Within r²SCAN, the (F(O) + v(Ti)) complex in tetragonal TiSrO3 (charge -3, on the O site with 2 Ti at 1.96 Å and 4 Sr at 2.67 to 2.85 Å) (remark: such values missed their lab check, which had only other elements) is found to have a ΔE_B(Ti 2p) w.r.t. perfect bulk (initial-state approx., 1 atom, 4.1 Å from defect center) of -0.66 eV and a ΔE_B(Ti 2p) w.r.t. perfect bulk (initial-state approx., 1 atom, 4.9 Å from defect center) of -0.61 eV.